Calculations on gaseous InH2F⁺ (doublet, rearranged, cation of: fluorodihydridoindium) with ωB97X-D3(BJ) yield a shortest In-H distance of 1.784 Å and a In-F distance of 2.497 Å. With ωB97X-D3(BJ), we obtain for gaseous InH3(PH3)⁻ (doublet, in loosely held pieces, anion of: trihydrido(phosphine)indium) a shortest In-H distance of 1.787 Å and a In-P distance of 4.060 Å. With ωB97X-D3(BJ), we obtain for gaseous InH2(OH) (name: dihydrido(hydroxo)indium) a shortest In-H distance (center to ligand) of 1.701 Å, a longest In-H distance (center to ligand) of 1.711 Å, a In-O distance of 1.991 Å, a H-In-H angle of 133 degrees, a smallest H-In-O angle of 112 degrees and a largest H-In-O angle of 115 degrees. Calculations on gaseous InH2(OMe)⁻ (doublet, anion of: dihydrido(methoxo)indium) with ωB97X-D3(BJ) yield a shortest In-H distance (center to ligand) of 1.782 Å, a longest In-H distance (center to ligand) of 1.794 Å, a In-O distance of 2.096 Å, a H-In-H angle of 115 degrees and a H-In-O angle of 104 degrees. Calculations on gaseous InH3(CO)⁺ (doublet, in loosely held pieces, cation of: carbonyltrihydridoindium) with ωB97X-D3(BJ) yield a shortest In-H distance of 1.665 Å and a In-C distance of 2.607 Å. Calculations on gaseous InH2(NEtMe) (name: (ethylmethylamido)dihydridoindium) with ωB97X-D3(BJ) yield a shortest In-H distance (center to ligand) of 1.708 Å, a longest In-H distance (center to ligand) of 1.718 Å, a In-N distance of 2.014 Å, a H-In-H angle of 127 degrees, a smallest H-In-N angle of 111 degrees and a largest H-In-N angle of 122 degrees. With PBE0-D3(BJ), we obtain for gaseous [InH2Et]2 a shortest In-H distance (centre to ligand) of 1.714 Å, a longest In-H distance (centre to ligand) of 1.955 Å, a In-C distance (centre to ligand) of 2.156 Å, an intrinsic atomic orbital charge on the central In of 0.60 e, a Bader charge on the central In of 1.13 e and a distance between the two central atoms of 2.967 Å.